Computed values

a single W adatom on W(110) with Mg in a quarter of its top layer
functional: r2SCAN+rVV10
remark: this method missed its lab check on metal adatoms; the added element's arrangement is assumed
adsorption energy from the free atom (negative if bound): -7.087 eV

the aqueous cleavage of the Ga-N bond of Ga(OH)2(H2O)-NH2 (a cluster model of GaN) by water, 3 further explicit waters, in pure water, hydrolysis
functional: ωB97M-V/SMD//B3LYP-D4
remark: this method missed its lab check; the metal has fewer neighbors than in many solids, so may react far more easily than its film; the metal may hold too few waters; ωB97M-V's barriers on metals are below measured ones
gas-phase electronic part of the Gibbs energy barrier at 25 °C: -68.3 kJ/mol
continuum solvation part of the Gibbs energy barrier at 25 °C: 69.3 kJ/mol
zero-point part of the Gibbs energy barrier at 25 °C: 3.3 kJ/mol
thermal enthalpy part of the Gibbs energy barrier at 25 °C: -1.0 kJ/mol
entropic (-TΔS) part of the Gibbs energy barrier at 25 °C: 45.2 kJ/mol

Si dangling bond with two C back-bonds and one N back-bond near the nitridated SiO2/4H-SiC(11-20) interface, 0.6 Å into the 4H-SiC from interface 1, total charge 0, reaction: Si• + H2 → Si-H + H
functional: r²SCAN
remark: one path at one site in one model; a doubtful saddle; no saddle lies above both ends; the same calculation in HSE06 missed its lab check
energy of the transition state relative to the neutral dangling bond alone and H2 in the gas: 0.70 eV

In-Ga-Zn oxide (amorphous, 1:3:2 metal atomic ratio), Ga atom (neighbours O at 1.89, 1.98, 2.06 and 2.18 Å; H at 1.65 Å; nearest metal Zn at 2.81 Å; 1.65 Å from the defect) at interstitial H (charge -1; as H on metal; nearest metals Ga at 1.6 Å, Zn at 2.0 Å, Ga at 2.6 Å, Ga at 2.9 Å and Ga at 3.0 Å)
functional: r2SCAN ΔSCF
remark: not checked against measurements; a learned potential made the glass; usually not the lowest form at this charge; without the cell's charged background, about 0.2 eV higher per unit of positive charge
core-level Ga 2p binding-energy shift (relative to its element's mean in the defect-free film): -0.12 eV

pair of neutral Si and Sr atoms in vacuum, lowest electronic state found
functional: scalar-relativistic r2SCAN
energy of the next electron configuration found above the lowest (1.8 Å apart): 0.89 eV
energy of the next electron configuration found above the lowest (2 Å apart): 0.15 eV
energy of the next electron configuration found above the lowest (2.2 Å apart): 0.40 eV
energy of the next electron configuration found above the lowest (2.4 Å apart): 0.17 eV
energy of the next electron configuration found above the lowest (2.6 Å apart): 0.27 eV

gas-phase electron-impact dissociative ionization W(CO)2 + e⁻ → CO⁺ + W(CO) + 2e⁻
functional: PBE0-D3(BJ)//ωB97X-D3(BJ)
remark: not checked against measurements; a ground state's spin is unsure
thermochemical threshold energy at 0 K: 16.29 eV

SrTiO3 with the perovskite structure, (110) film at -2% biaxial strain, space group Imm2
functional: HSE06 on r2SCAN+rVV10 geometries
remark: not checked against measurements
calculated band gap: 3.50 eV

amorphous gallium zinc oxide with an atomic Ga:Zn ratio of 1:2, Zn atom (bonded to 4 O; 2.62 Å from the defect) at interstitial H (charge -1; as H on metal; nearest metals Zn at 1.7 Å, Zn at 1.7 Å, Zn at 2.6 Å, Ga at 2.6 Å and Zn at 3.4 Å)
functional: HSE06 on r2SCAN geometries
remark: such values missed their lab check; a learned potential made the glass; usually not the lowest form at this charge
quadrupole coupling C_Q of ⁶⁷Zn: -34.0 MHz

gaseous WO2Me⁻, anion of: methyldioxotungsten
functional: ωB97M-V//ωB97X-D3(BJ)
ground-state spin multiplicity: 1

gallium monoarsenide
functional: HSE06 (partly with r2SCAN force constants) + Boltzmann transport (3- and 4-phonon and isotope scattering)
remark: only informally compared with measurements
lattice thermal conductivity at 200 K: 75.3 W/(m K)
lattice thermal conductivity at 300 K: 46.2 W/(m K)
lattice thermal conductivity at 400 K: 32.9 W/(m K)
lattice thermal conductivity at 600 K: 20.5 W/(m K)
lab value: thermal conductivity = 0.455 W/(cm K)

AlCl3 adsorbed on Cl-terminated Ge(100)-(2×1) with one Cl per dimer atom, coverage 0.78 per nm², intact
functional: RPBE-D3//r2SCAN+rVV10
remark: not checked against measurements
adsorption energy (against half a free Al2Cl6 molecule): 0.19 eV

In-Ga-Zn oxide (amorphous, 2:1:1 metal atomic ratio), O atom (bonded to 3 In and 1 Ga; to 2 In and 1 Ga without the defect; 2.83 Å from the defect) at interstitial H (charge -1; as H on metal; nearest metals Ga at 1.6 Å, In at 2.1 Å, Ga at 2.9 Å, Ga at 3.3 Å and Ga at 3.7 Å)
functional: r²SCAN
remark: not checked against measurements; a learned potential made the glass; usually not the lowest form at this charge; includes a lasting rearrangement of the glass; without the cell's charged background, about 0.2 eV higher per unit of positive charge; with the core hole its sign may differ
initial-state O 1s binding-energy shift (relative to its element's mean in the defect-free film): 0.40 eV
initial-state O 1s binding-energy shift (relative to the same atom without the defect): -0.03 eV

gaseous O2, name: oxygen
functional: r2SCAN-D4//ωB97X-D3(BJ)
remark: this method's mean absolute error is over its lab check's limit
adiabatic electron affinity: 0.22 eV

near-interface N dangling bond with two Si back bonds for Si3N4 on polar-oriented GaN, 2.4 Å into the amorphous Si3N4 from interface 2, the N face, (000-1), of GaN against Si3N4, total charge +1, reaction: N-H + H on an anion → bare N + H2
functional: r²SCAN
remark: one path at one site in one model; not checked against measurements
energy of the initial state relative to the neutral dangling bond alone, H2 in the gas and a hole at the valence edge of GaN: -2.80 eV
energy of the final state relative to the neutral dangling bond alone, H2 in the gas and a hole at the valence edge of GaN: -0.73 eV

O-deficient, Lu-doped monoclinic ZrO2 (P21/c), 6.25% of cation sites holding Lu and 1.56% of O sites empty for charge neutrality, clamped to the polar phase's (001) plane at +2% biaxial strain, in its own lowest orientation, one quasi-random Zr30Lu2O63 cell
functional: r²SCAN
remark: not checked against measurements
shortest edge of the pseudocubic cell: 5.180 Å
middle edge of the pseudocubic cell: 5.184 Å
longest edge of the pseudocubic cell: 5.395 Å

initially bare monoclinic ZrO2(-111), after adsorbing 5.3 HBr per nm², 1.33 nm² cell
functional: r2SCAN+rVV10
remark: a rebuilt layer, which a real surface needn't reach
mean Bader charge (added H bonded to 1 O): 0.62 e
mean H-O bond length (added H bonded to 1 O): 0.981 Å

the aqueous equilibrium [MoCl4(H2O)2] + Cl⁻ ⇌ [MoCl5(H2O)]⁻ + H2O
functional: ωB97M-V/C-PCM//B3LYP-D4 with no outer waters
remark: the same calculation in ωB97M-V/SMD missed its lab check
log10 of the binding constant at 25 °C: 5.6

free-standing α-Al2O3(10-10) slab (corundum, R-3c) with 12 cation layers, indexed on a 4.8 × 4.8 × 13.0 Å cell, with 3 HCl taken up on each face per 62 Å² cell
functional: PBEsol on r2SCAN+rVV10 geometries
remark: not checked against measurements
surface energy (mean of both faces, relative to the crystal and free HCl at 0 K): 0.79 J/m²
energy relative to the bulk α (corundum, R-3c) phase and free HCl at 0 K: 125.7 meV per cation
energy change from the bare film (per HCl taken up, negative if favorable): -1.935 eV

amorphous indium gallium oxide with an atomic In:Ga ratio of 1:1, O atom (bonded to 4 In; to 3 In without the defect; 2.75 Å from the defect) at interstitial H (charge +1; as a hydroxyl; nearest metals In at 2.7 Å, Ga at 2.7 Å, In at 2.7 Å, Ga at 2.8 Å and In at 2.9 Å)
functional: r²SCAN
remark: not checked against measurements; a learned potential made the glass; includes a lasting rearrangement of the glass; without the cell's charged background, about 0.2 eV higher per unit of positive charge; with the core hole its sign may differ
initial-state O 1s binding-energy shift (relative to its element's mean in the defect-free film): 0.52 eV
initial-state O 1s binding-energy shift (relative to the same atom without the defect): 0.77 eV

gaseous AsS2⁺, singlet, rearranged, cation of: arsenic disulfide
functional: ωB97X-D3(BJ)
Hirshfeld charge on the As atom: 0.65 e
Hirshfeld charge on each S atom: 0.17 e

elementary step CH3CC* + * → CH3C* + C* on Ir(111)
functional: RPBE//rev-vdW-DF2
remark: not checked against measurements
reaction energy (each species adsorbed separately): -0.67 eV

Ta on the Ga site at the 180° domain boundary on the (10-10) plane in wurtzite GaN, the zigzag inversion boundary IDB*, charge +2, one defect per 99 Å² of wall, wall moving held flat
functional: LDA on r2SCAN+rVV10 geometries
remark: not checked against measurements; uncorrected for its images' field, which can attract the wall
barrier for the wall to step through the defect (easier direction): 2.682 eV
barrier for the wall to step through the defect (harder direction): 2.875 eV
highest overall climb for the wall to pass the defect (easier direction): 3.662 eV
highest overall climb for the wall to pass the defect (harder direction): 3.712 eV

SiO2(101) (α-cristobalite) with a trimethylsilyl (TMS) coverage of 2.4 nm⁻², bound through O, and an OH coverage of 2.4 nm⁻², etch step (*O)Si(CH3)3 + HBr(g) → (*O)SiBr(CH3)2 + CH4(g) (HBr replacing CH3), 1.63 nm² cell
functional: r2SCAN+rVV10
remark: this method missed its lab check on barriers
activation barrier (from the adsorbed state): 1.34 eV
transition-state energy (relative to the separated reactants): 1.00 eV
reverse barrier (from the adsorbed products): 2.34 eV
overall barrier (largest rise from any state to a later one, desorption included): 1.34 eV

CH2* dissociation to CH* + H* on Si-terminated RhSi(011), a MnP-type structure indexed with b < a < c
functional: optB88-vdW//rev-vdW-DF2
remark: the same calculation in rev-vdW-DF2 missed its lab check
activation barrier from the adsorbed reactant: 1.42 eV

O* on Mo(110) with 16.9 pre-adsorbed Si* per nm², 1.12 nm² cell
functional: optB88-vdW//rev-vdW-DF2
remark: the same calculation in rev-vdW-DF2 missed its lab check on clean surfaces; the surface itself rearranges; the layer rearranges into a higher form than its reference, and a lower one may exist
formation energy (against H2O(g) and H2(g)): -1.18 eV
change in adsorption energy from the clean surface (positive if weaker): 0.73 eV

pyridine adsorbed on chlorinated monoclinic HfO2(-111), with 2.3 terminal Cl and 6.9 bridging Cl per nm², coverage 0.76 per nm², intact
functional: ωB97M-V//r2SCAN+rVV10
remark: not checked against measurements
adsorption energy (negative if bound): -0.53 eV

Zr-Al compound Zr3Al (Pm-3m, No. 221), chlorine displaced off-center from the aluminum lattice site
functional: r2SCAN + defect scattering theory
remark: not checked against measurements
residual resistivity in the dilute limit: 20.2 μΩ cm per at.%

4H-SiC(0001), with one H on each top Si atom, reaction Si-H* + HfCl4 → Si-Cl* + HfHCl3, 0.98 nm² cell
functional: ωB97M-V//r2SCAN+rVV10
remark: r2SCAN+rVV10 missed its lab check on barriers; on the hexagonally stacked one of this polytype's two terraces
activation barrier (from the adsorbed state): 1.61 eV
transition-state energy (relative to the separated reactants): 1.20 eV

amorphous Si3N4 with 4.3 NH2 and 4.3 NH per nm², reaction N-H* + MoCl5 → N-MoCl4* + HCl at a full inhibitor layer of butylamine (bound by BuNH2 → C4H11N*; 1.7 per nm²), less one molecule per cell,, 1.16 nm² cell
functional: r2SCAN+rVV10
remark: not checked against measurements; its edge-sharing tetrahedra may be unusually reactive; one patch of a glass that a learned potential made; the separated products may be too high; the slab has a lower form
reaction energy (from the separated reactants to the separated products): -0.83 eV

elemental silicon, Al in an interstitial position (Al_i), charge +2, spin 1/2, about Td symmetry, nucleus: Si with 4 Si at 2.35 to 2.36 Å, 4.85 Å from the atom with the most spin, mean of 4 alike
functional: HSE
remark: the isotropic part lacks core polarization
principal ²⁹Si hyperfine value (smallest in size): -48.7 MHz
principal ²⁹Si hyperfine value (middle in size): -48.7 MHz
principal ²⁹Si hyperfine value (largest in size): -68.1 MHz

MnP-type nickel monosilicide (Pnma, No. 62), vacancy-mediated Zn diffusion on the Ni sublattice, path: the lowest for long-range travel along one line
functional: r²SCAN
remark: not checked against measurements
migration barrier: 2.39 eV

the reaction cyclo[C(CHCH3)CHCHCHCHCH]* → cyclo[C(CHCH2)CHCHCHCHCH]* + H* on Ru(0001)
functional: optB88-vdW//rev-vdW-DF2
remark: not checked against measurements
reaction energy (each species adsorbed separately): -0.20 eV